crystal & space group & method & average net Bader charge per Rb atom [e] & average net Bader charge per Cu atom [e] & average net Bader charge per Cl atom [e] \\
\hline
orthorhombic Cl3 Cu1 Rb2 & Pnma & r2SCAN+rVV10 & 0.85 & 0.60 & -0.77 \\